When CaF2 (Fm-3m) is measured, the thermal conductivity is 9.5 W/(m K) (fluorite, 298 K, natural). PET-OMat-S (machine-learned potential) predicts that cubic calcium fluoride has a lowest q = 0 optical phonon frequency ν_opt (minus sign if imaginary) of 234.6 cm^-1, an average lattice thermal conductivity at 300 K of 6.928 W m-1 K-1 and a Tr(κL)/3 at 300 K with zero isotopic mass variance of 6.953 W m-1 K-1.